## CoNb (P4/mmm)
SOGGA results
volume: 13.5 Å³/atom

## Ge2STeSe2 (Cm)
BEEF-vdW results
remark: doubtful: it relaxed to a cell whose proportions differ from the given one's by over 8%
volume: 36.2 Å³/atom

## BaAg2SiSe4 (I-42m)
HISS results
volume: 26.3 Å³/atom

## RbBa2TlI6 (R3)
vdW-DF2 results
volume: 56.8 Å³/atom